rock-salt CaSe (space group Fm-3m) was studied in r2SCAN meta-GGA, where its volume per atom equals 26.2 Å^3/atom.